Computed values

DFT-PBEsol gives a (100) film of Zn2Ge3O8 (about 10 Å thick (on the ordered crystal's own axes)) an ionization potential (IP) of 6.61 eV.

HISS gives the (10-11) surface of α-B (R-3m) (4.0 Å film) an ionization potential (IP) of 5.34 eV.

WC gives AlCuCoTa(110) surface (F-43m) (4.2 Å thin film) an ionization potential (IP) of 4.39 eV.

DFT-PBEsol predicts that HfInAgS3(010) surface (Cmcm) (7.5 Å thin film) has an ionization potential (IP) of 4.69 eV.

optB88-vdW predicts that lutetium(III) telluride(11-20) surface (R-3) (3.7 Å thin film) has an ionization potential (IP) of 5.02 eV.

r²SCAN+rVV10 predicts that LuYS3(110) surface (Cmcm) (10.7 Å thin film) has an ionization potential (IP) of 5.53 eV.

DFT-HSE06 gives ordered Sr0.5Ca1.5Ge(110) surface (Pmc2_1) (12.8 Å thin film) an ionization potential (IP) of 2.53 eV.

HSE12+SOC predicts that a freestanding sheet of HgPF6Br (P1) (2 ML) (remark: doubtful) has an ionization potential (IP) of 11.28 eV.